Crystal; Space group; Case; Method; Remark; Result; observed
Cs2ZrSe3; Cmcm; neutral O interstitial, 24-atom cell; DFT-r2SCAN; -; "theoretical largest gap near EF 1.871 eV; theoretical ε(lowest unoccupied) − ε(highest occupied) 1.871 eV"; -
Al2B3N5; Imm2, No. 44; Ga-for-B substitution (site 2 of 2), dopant: Ga, 6.67%; HISS; doubtful: the cell isn't fully relaxed; "theoretical largest gap near EF 5.277 eV; theoretical ε(lowest unoccupied) − ε(highest occupied) 5.277 eV"; -
β-HfMo2O8; C2/c; W substituting for Mo, 1 in 8; DFT (LDA); -; "theoretical largest gap near EF 2.995 eV; theoretical ε(lowest unoccupied) − ε(highest occupied) 2.995 eV"; -
PNF2; Cmc21, No. 36; -; CAM-B3LYP; -; "theoretical largest gap near EF 10.45 eV; theoretical ε(lowest unoccupied) − ε(highest occupied) 10.45 eV"; -
Zn2TiO4; P4322, No. 95; vanadium-for-Ti substitution, 1 out of 4; DFT-HSE06; doubtful; theoretical largest gap near EF 3.000 eV; undoped Zn2TiO4 (cubic inverse spinel, Fd-3m): optical gap 3.56 eV (direct Tauc plot, phase assigned within multiphase powder, diffuse reflectance Tauc plot)
Ga8Se3S5; P3m1, No. 156; neutral S-on-Se antisite defect (site 3 of 3), 48-atom supercell; DD-r2SCANH; -; "theoretical largest gap near EF 2.635 eV; theoretical ε(lowest unoccupied) − ε(highest occupied) 2.635 eV"; -
TiS3; P21/m, No. 11; Ni-for-S substitution (site 3 of 3), 1 out of 24; optPBE-vdW; -; "theoretical largest gap near EF 0.565 eV; theoretical ε(lowest unoccupied) − ε(highest occupied) 0.565 eV"; undoped TiS3 (P21/m): band gap 1.3 eV
Al5As3Sb2; Cm, No. 8; -; TASK; -; "theoretical largest gap near EF 1.576 eV; theoretical ε(lowest unoccupied) − ε(highest occupied) 1.576 eV"; -